Formula & Symmetry & System & Functional & Result \\
\hline
trigonal CHf$_2$N$_2$Ti & P$\bar{3}$m1, #164 & - & DFT-r2SCAN & in-plane ρλ product 9.071 10⁻¹⁶ Ω m²; out-of-plane (c-axis) ρλ product 11.74 10⁻¹⁶ Ω m²; isotropic Poisson ratio (VRH) 0.213; isotropic aggregate V$_P$ 6.873 km/s; v$_t$ (polycrystal) 4.149 km/s; θ$_D$ from elastic constants 609.9 K \\
Pt & Fm-3m & +3% biaxial strain in the (001) plane, other dimensions held & DFT-r2SCAN & in-plane ρλ product 3.850 10⁻¹⁶ Ω m²; out-of-plane (c-axis) ρλ product 3.761 10⁻¹⁶ Ω m²; ΔE vs. the undeformed cell 43.94 meV per atom; average in-plane stress (tensile positive) 14.13 GPa \\